Simulation summary

crystal	space group	system	theory	a-axis length [Å]	unit-cell parameter c [Å]	mean distance between the dopant and its 4 nearest neighbours [Å]	atomic volume change ΔΩ/Ω_0 [%]
Cu2CoSnSe4 (copper cobalt tin selenide)	I-42m	point defect Ge_Sn, site fraction 1/4	r2SCAN meta-GGA	5.631	11.24	2.441	-1.445